{"formula": "clean C54 TiSi2(001) surface", "case": "surface Si atom (bonded to Si and 4 Ti, and to Ti of the adsorbate; level with the adsorbate-free surface's top heavy atom) beside reacted Ti(NEtMe)4 (split into C9H24N3Ti (on Si and Ti) and C3H8N (on Ti)), at a coverage of 0.64/nm²", "xc": "r2SCAN+rVV10", "remark": "the thin slab distorts; the surface is metastable, as it has a lower form; other products may be lower", "bond length Si-Si [Å]": 2.46, "shortest bond length Si-Ti [Å]": 2.61, "longest bond length Si-Ti [Å]": 2.82, "bond length Si-Ti (to the adsorbate) [Å]": 2.67}